First-principles data

SrSbAs₂ (C2/m) was studied in HSE06 (remark: doubtful: it includes the strain energy of another functional's geometry), where its heat of formation equals -0.59 eV atom⁻¹.
InAl2NAs2 (Immm) was studied in PBEsol, where its DOS within ~0.2 eV of EF equals 0.274 states/eV per atom, its GH equals 50.49 GPa, its modulus of elasticity (Hill average) equals 129.0 GPa, its νH equals 0.278, its polycrystalline longitudinal sound velocity equals 5.300 km/s and its transverse sound velocity vt of the polycrystalline aggregate equals 2.941 km/s.
SrMgGaAl₂ (Imm2) was studied in HISS, where its DOS within ~0.2 eV of EF equals 0.215 states/eV per atom.
Within r2SCAN, Ba₂MgCa (Imm2) is found to have a DOS within ~0.4 eV of EF of 0.929 states/eV per atom and a highest zone-center phonon frequency of the computed cell of 135.3 cm-1.
Pb₃CdTe₄ (Cmmm) was studied in PBEsol, where its heat of formation equals -0.33 eV atom⁻¹.
ScInN₂ (P4̄m2) was studied in r2SCAN, where its highest zone-center phonon frequency of the computed cell equals 630.5 cm-1 and its E_mix (ref. InN and ScN, both F4̄3m) equals 0.770 meV/atom.
Within PET-OMAD-S (machine-learned potential), SrZrSi₂O₇ (C2) (-1% biaxial strain in the (001) plane) is found to have a strain energy Es of 1.552 meV/atom and a ⟨σ∥⟩ (tension positive) of -1.930 GPa.
TaNb₃Mo₄ (Pmmm) (+1.6% uniaxial strain along [010]) was studied in LDA, where its calculated bandgap energy equals 0.00 eV.
Within r2SCAN, K4AuI2Cl (P2/m) is found to have a conduction-band effective mass of 0.68 m0.
Within PBEsol, Ga₇P₂As₃Sb₂ (R3m) (remark: without LO-TO splitting) is found to have a highest optical phonon frequency at Γ of 350 cm-1.
AlB₃N₄ (Pm) (-1.5% uniaxial strain along [001]) was studied in DD-PBE0, where its calculated bandgap energy equals 4.47 eV.
CsYCdCl₆ (P312) (on the lattice of CsYCdBr6) was studied in r2SCAN, where its lowest zone-center optical phonon frequency (negative if imaginary) equals 22.71 cm-1, its average ε∞ equals 2.314, its long-wavelength index of refraction (isotropic average) equals 1.521 and its optical anisotropy Δn (ne − no) equals -0.100.
Within PET-OMat-S (machine-learned potential), Al₇N₂P₄As (R3m) (remark: without LO-TO splitting) is found to have a highest optical phonon frequency at Γ of 693 cm-1.
BaTa₂S₆ (P3̄1m) was studied in PBEsol, where its C33 equals 32.58 GPa, its C44 equals 10.14 GPa, its νH equals 0.391, its polycrystalline longitudinal sound velocity equals 3.170 km/s, its transverse sound velocity vt of the polycrystalline aggregate equals 1.341 km/s and its θD^el equals 153.8 K.
ZrNb₅ (Cmmm) was studied in SevenNet-0 (machine-learned potential) (remark: without LO-TO splitting), where its highest optical phonon frequency at Γ equals 158 cm-1.
CrCu₃As₂ (P4̄m2) was studied in HSE06, where its calculated bandgap energy equals 0.00 eV.
Within r2SCAN, LiGeN (P6₃mc) is found to have a calculated bandgap energy of 1.84 eV.
Within revTPSS, Ge₅C (Imm2) is found to have a DOS within ~0.4 eV of EF of 0.080 states/eV per atom.
Within r2SCAN, FrKF₂ (R3̄m) is found to have a lowest zone-center optical phonon frequency (negative if imaginary) of 66.18 cm-1, an average ε∞ of 2.267, a long-wavelength index of refraction (isotropic average) of 1.506 and an optical anisotropy Δn (ne − no) of -0.032.
Within r2SCAN+D3(BJ)-ATM, Sc₂InGa₃N₆ (Pm) (remark: doubtful) is found to have a direction-averaged hole mass mh (harmonic mean) of 0.649 m0.
Within PBEsol, In₄S₂TeSe₃ (P1) is found to have a volume of 28.9 Å^3/atom.
HgZnSeS (Cc) (+2.4% uniaxial strain along [010], other dimensions held) was studied in DSH, where its calculated direct band gap equals 1.409 eV.
Within optB88-vdW+U, CrN₂ (chromium dinitride) (P6₃/mmc) is found to have a volume of 8.0 Å^3/atom.
L12 ZrRh₃ was studied in PET-OMAD-S (machine-learned potential), where its bulk elastic modulus equals 212 GPa.